DFT results

formula  space group  method  shear modulus (Hill average) [GPa]  Young's modulus (Hill average) [GPa]  highest zone-centre vibration of the computed cell [cm⁻¹]
Al₄Ga₃InO₁₂  R3  MACE-MPA-0 (machine-learned potential)  105.5  270.1  708.9